DFT results

With HSE, we obtain for InBiTe2 [R3m] a m_e* of 0.23 m_0.

Calculations on Mg3Cd2ZnS6 [P3m1] with r²SCAN+D3(BJ)-ATM yield a m_e* of 0.25 m_0.